{"compound": "SiO2(0001) (α-quartz, 9.7 geminal SiOH/nm²)", "system": "etch step (*O)SiCl3 + HCl(g) + H2O(g) → *OH + H2O(g) + SiCl4(g) (HCl breaking the last Si-O back bond, with H2O as the proton's relay; once the site has reacted with 1 HCl), 1.44 nm² cell", "method": "rev-vdW-DF2//r2SCAN+rVV10", "remark": "not checked against measurements; a lower adsorbed state, with the proton already passed, may exist", "ΔE_ads of the co-adsorbed reactant pair (negative if favorable) [eV]": -0.96}
{"compound": "silicon (100)-(2×1) whose dimers each hold one OH and one hydrogen, with all OH on the same side of the row", "system": "etch step (*Si)2(*SiH)Si(OH) + HF(g) + HF(g) → (*Si)(*SiH)SiF(OH) + *SiH + HF(g) (HF breaking the Si-Si back bond, with a second HF as the proton's relay), 1.18 nm² cell", "method": "RPBE//r2SCAN+rVV10", "remark": "not checked against measurements", "pre-reaction coadsorption energy of both molecules, negative when bound [eV]": -0.76, "reaction energy at infinite separation of both reactants and products [eV]": -0.38, "reaction energy from the separated reactants to the adsorbed products, before desorption [eV]": -0.36, "energy change on desorption of the gaseous product [eV]": -0.01}
{"compound": "OH/NH-terminated β-Si3N4(0001) (6.0 OH/nm², 6.0 NH/nm²)", "system": "etch step (*N)2(*NH)SiF + HF(g) + HF(g) → (*N)(*NH)SiF2 + *NH + HF(g) (HF breaking the Si-N back bond (to *N), with a second HF as the proton's relay), 1.50 nm² cell", "method": "HSE06-D3(BJ)//r2SCAN+rVV10 with a ωB97M-V cluster correction", "remark": "not checked against measurements; the surface is metastable, as it has a lower form", "ΔE_ads of the co-adsorbed reactant pair (negative if favorable) [eV]": -0.85, "energy of reaction for infinitely separated reactants and products [eV]": -0.01, "reaction energy from separated reactants to adsorbed products [eV]": -0.25}